Computed values

Q: What does GGA-PBEsol give for a (100)-oriented Y$_3$GeC surface in Pnma?
A: The surface energy is 1.20 J/m².

Q: What does r²SCAN give for a (0001)-oriented BaMg$_2$N$_2$ surface in P$\bar{3}$m1?
A: The surface energy is 0.67 J/m².

Q: What does r²SCAN give for the (101) surface of Ta3NbSi2 in Fmm2?
A: The surface energy is 2.61 J/m².

Task: estimate the r²SCAN result for a (210)-oriented NbMo$_2$O$_6$ surface in P4$_2$/mnm.
Answer: surface energy 1.37 J/m²

Task: estimate the r²SCAN result for a (21$\bar{3}$0)-oriented K$_2$PtC$_2$ surface in P$\bar{3}$m1.
Answer: surface energy 0.38 J/m²

Task: estimate the r²SCAN result for the (213) surface of TiPt2Cd in I4/mmm.
Answer: surface energy 1.61 J/m²

Q: What does r²SCAN give for a (101)-oriented YMoN$_2$ surface in Pnma?
A: The surface energy is 2.02 J/m².

Q: What does r²SCAN give for the (10-17) surface of BiSc(BO3)2 in R-3?
A: The surface energy is 0.71 J/m².